Calculated properties

[r2SCAN+rVV10] a single B adatom on Ta(100) (remark: not checked against measurements): energy of adsorption from the free atom (negative for stable adsorption) = -7.598 eV
[r2SCAN on HSE06 geometries] monoclinic hafnium dioxide [P2_1/c], pair made of a Lu substitutional on Hf and a Zr substitutional on Hf, charge +1, spin 1, about C1 symmetry, nucleus: O with 2 Hf at 2.04 to 2.09 Å and 1 Lu at 2.13 Å, 2.84 Å from the atom with the most spin (remark: in a test radical the isotropic part was over 25% off the all-electron value): ¹⁷O isotropic hyperfine coupling constant = -7.22 MHz, anisotropic ¹⁷O hyperfine coupling constant b (A∥ = a + 2b) = -4.15 MHz